Simulation summary

Compound, Symmetry, Case, Theory, Remark, Result
corundum (aluminum oxide), -, "complex of a Ca-for-Al substitution and a Zr-for-Al substitution, in its lowest form at each charge", HSE, not checked against measurements, "algebraically smallest eigenvalue of Pij, the elastic dipole tensor, in the 0 charge state (positive if the crystal expands) 28.0 eV; intermediate principal elastic dipole component, charge 0 (sign convention: positive = expansive) 41.1 eV; maximum eigenvalue of the elastic dipole tensor Pij for q = 0 (positive = expansive) 41.1 eV"
m-hafnia, -, "complex of a Ba-for-Hf substitution and a Sn-for-Hf substitution, in its lowest form at each charge", DD-r2SCAN, the supercell may bias an open shell's anisotropy; not checked against measurements, "lowest principal elastic dipole moment at charge -1 and EF = Ev (positive sign: defect expands the lattice) 18.8 eV; middle principal elastic dipole moment at charge -1, Fermi level at VBM (sign convention: positive expands the crystal) 24.9 eV; highest principal component of the elastic dipole tensor, P_max (charge state -1, Fermi level at the valence band maximum, positive for expansion of the host) 37.9 eV"
bixbyite indium(III) oxide, -, "Cr interstitial, in the lowest form on its migration path", HSE, depends on the cell's size; a rival form or path lies close; the supercell may bias an open shell's anisotropy; not checked against measurements, "lowest principal elastic dipole moment at charge +3 and EF = Ev (positive sign: defect expands the lattice) 8.6 eV; middle principal elastic dipole moment at charge +3, Fermi level at VBM (sign convention: positive expands the crystal) 8.6 eV; highest principal component of the elastic dipole tensor, P_max (charge state +3, Fermi level at the valence band maximum, positive for expansion of the host) 15.5 eV"
monoclinic ZrO2, P21/c, "Ga on Zr's site next to N on O's site, in its lowest form at each charge", HSE, not checked against measurements, "lowest principal elastic dipole moment at charge +2 and EF = Ev (positive sign: defect expands the lattice) -1.8 eV; middle principal elastic dipole moment at charge +2, Fermi level at VBM (sign convention: positive expands the crystal) 4.3 eV; highest principal component of the elastic dipole tensor, P_max (charge state +2, Fermi level at the valence band maximum, positive for expansion of the host) 7.1 eV"
MgO, Fm-3m, "Ga on Mg's site next to a vacancy of Mg, in its lowest form at each charge", HSE, the supercell may bias an open shell's anisotropy; not checked against measurements, "algebraically smallest eigenvalue of Pij, the elastic dipole tensor, in the 0 charge state (positive if the crystal expands) -2.2 eV; intermediate principal elastic dipole component, charge 0 (sign convention: positive = expansive) 1.0 eV; maximum eigenvalue of the elastic dipole tensor Pij for q = 0 (positive = expansive) 1.0 eV"
4H-SiC, P63mc, "Be on Si's site next to Ti on Si's site, in its lowest form at each charge", HSE, not checked against measurements, "lowest principal elastic dipole moment at charge -1 and EF = Ev (positive sign: defect expands the lattice) 4.5 eV; middle principal elastic dipole moment at charge -1, Fermi level at VBM (sign convention: positive expands the crystal) 7.4 eV; highest principal component of the elastic dipole tensor, P_max (charge state -1, Fermi level at the valence band maximum, positive for expansion of the host) 8.7 eV"
rutile stannic oxide, -, "Re-for-Sn substitution, in its lowest form at each charge", HSE, the supercell may bias an open shell's anisotropy; not checked against measurements, "algebraically smallest eigenvalue of Pij, the elastic dipole tensor, in the 0 charge state (positive if the crystal expands) -2.7 eV; intermediate principal elastic dipole component, charge 0 (sign convention: positive = expansive) -2.7 eV; maximum eigenvalue of the elastic dipole tensor Pij for q = 0 (positive = expansive) -1.9 eV"
β-Ga2O3, C2/m, "Fe on Ga's site next to Zn on Ga's site, in its lowest form at each charge", DD-r2SCAN, the spin is unsure; the supercell may bias an open shell's anisotropy; not checked against measurements, "lowest principal elastic dipole moment at charge +1 and EF = Ev (positive sign: defect expands the lattice) -2.1 eV; middle principal elastic dipole moment at charge +1, Fermi level at VBM (sign convention: positive expands the crystal) -1.4 eV; highest principal component of the elastic dipole tensor, P_max (charge state +1, Fermi level at the valence band maximum, positive for expansion of the host) 2.2 eV"
wurtzite gallium(III) nitride, P6_3mc, "complex of an As-for-N substitution and a P-for-N substitution, in its lowest form at each charge", r²SCAN, not checked against measurements, "algebraically smallest eigenvalue of Pij, the elastic dipole tensor, in the 0 charge state (positive if the crystal expands) 37.5 eV; intermediate principal elastic dipole component, charge 0 (sign convention: positive = expansive) 38.4 eV; maximum eigenvalue of the elastic dipole tensor Pij for q = 0 (positive = expansive) 40.7 eV"
zinc blende indium(III) phosphide, -, "complex of a Sn-for-In substitution and a P vacancy, in its lowest form at each charge", DD-r2SCAN, -, "lowest principal elastic dipole moment at charge +2 and EF = Ev (positive sign: defect expands the lattice) 2.7 eV; middle principal elastic dipole moment at charge +2, Fermi level at VBM (sign convention: positive expands the crystal) 3.0 eV; highest principal component of the elastic dipole tensor, P_max (charge state +2, Fermi level at the valence band maximum, positive for expansion of the host) 3.0 eV"
tetragonal germania, -, "Hg-for-Ge substitution, in its lowest form at each charge", r²SCAN, the supercell may bias an open shell's anisotropy; not checked against measurements, "algebraically smallest eigenvalue of Pij, the elastic dipole tensor, in the 0 charge state (positive if the crystal expands) 13.5 eV; intermediate principal elastic dipole component, charge 0 (sign convention: positive = expansive) 18.9 eV; maximum eigenvalue of the elastic dipole tensor Pij for q = 0 (positive = expansive) 25.7 eV"
beta-Si3N4, P63/m, "Al on Si's site next to C on N's site, in its lowest form at each charge", HSE, not checked against measurements, "algebraically smallest eigenvalue of Pij, the elastic dipole tensor, in the 0 charge state (positive if the crystal expands) -4.5 eV; intermediate principal elastic dipole component, charge 0 (sign convention: positive = expansive) 12.7 eV; maximum eigenvalue of the elastic dipole tensor Pij for q = 0 (positive = expansive) 15.9 eV"
HfSiO4, I41/amd, "La on Hf's site next to a vacancy of O, in its lowest form at each charge", HSE, not checked against measurements, "lowest principal elastic dipole moment at charge +1 and EF = Ev (positive sign: defect expands the lattice) 16.9 eV; middle principal elastic dipole moment at charge +1, Fermi level at VBM (sign convention: positive expands the crystal) 17.4 eV; highest principal component of the elastic dipole tensor, P_max (charge state +1, Fermi level at the valence band maximum, positive for expansion of the host) 29.9 eV"
cubic diamond (carbon), -, "complex of substitutional Be and substitutional Si, in its lowest form at each charge", DD-r2SCAN, the pair may not be bound, "lowest principal elastic dipole moment at charge -2 and EF = Ev (positive sign: defect expands the lattice) 35.3 eV; middle principal elastic dipole moment at charge -2, Fermi level at VBM (sign convention: positive expands the crystal) 38.0 eV; highest principal component of the elastic dipole tensor, P_max (charge state -2, Fermi level at the valence band maximum, positive for expansion of the host) 38.0 eV"
HZO, Pc, "complex of a La-for-Zr substitution and the H interstitial, an ordered alloy, in its lowest form at each charge", DD-r2SCAN, not checked against measurements, "algebraically smallest eigenvalue of Pij, the elastic dipole tensor, in the 0 charge state (positive if the crystal expands) 17.7 eV; intermediate principal elastic dipole component, charge 0 (sign convention: positive = expansive) 20.4 eV; maximum eigenvalue of the elastic dipole tensor Pij for q = 0 (positive = expansive) 23.0 eV"
alpha-quartz silicon dioxide, P3_221, "complex of a Ga-for-Si substitution and a Ga-for-Si substitution, in its lowest form at each charge", DD-r2SCAN, not checked against measurements, "algebraically smallest eigenvalue of Pij, the elastic dipole tensor, in the 0 charge state (positive if the crystal expands) -9.8 eV; intermediate principal elastic dipole component, charge 0 (sign convention: positive = expansive) 10.2 eV; maximum eigenvalue of the elastic dipole tensor Pij for q = 0 (positive = expansive) 13.7 eV"